Computed values

| formula | space group | case | measured | method | remark | result |
|---|---|---|---|---|---|---|
| ordered Sr0.5Ca0.5Ta2Si4O14 | P1, #1 | - | - | r²SCAN | - | volume 14.1 Å³/atom |
| SiC (silicon carbide) | P42/mnm, #136 | - | SiC (3C, F-43m): formation enthalpy = -0.325 eV/atom (298 K) | r²SCAN | - | formation energy from the elements -0.22 eV/atom |
| AlBaO6TiY | Pc, #7 | - | - | r²SCAN | - | ε∞ (r2SCAN) 4.61 |
| HfN4Sc3 | C2/m, #12 | - | - | r²SCAN | - | D_calc 6.73 g/cm³; energy relative to competing phases -4 meV per atom; cohesive energy per atom 6.88 eV/atom; total DOS at the Fermi energy 0.15 per eV per atom |
| Zr2Si (dizirconium silicide) | I4/mcm, #140 | - | - | PBEsol | - | K0 135 GPa |
| NiP4Pt | P21/c, #14 | - | - | r²SCAN+rVV10 | - | volume 14.5 Å³/atom |
| Mo3C2H | Immm, #71 | - | - | r²SCAN | - | D_calc 8.79 g/cm³; cohesive energy per atom 5.77 eV/atom; total DOS at the Fermi energy 0.429 per eV per atom |
| As4Li5Mn3 | P-43m, #215 | - | - | r²SCAN | - | D_calc 3.85 g/cm³; energy relative to competing phases 49 meV per atom; cohesive energy per atom 3.09 eV/atom; total DOS at the Fermi energy 0.26 per eV per atom |
| In3S4 | Fd-3m, #227 | compare: mixture | - | LDA against the same mixture relaxed again | - | energy above the competing phase assemblage in the local-density approximation 40 meV per atom |
| O4PoSe | Pmc21, #26 | - | - | r²SCAN+rVV10 | - | formation energy from the elements -0.93 eV/atom |
| Cd2Zn3InGa4As5S5 | Pmm2 | - | - | HSE06 | or more | mh* in the heaviest direction (HSE06) 50 mₑ |
| CdInRbSe3 | C2/c, #15 | - | - | HSE06 | - | theoretical bandgap energy 2.32 eV |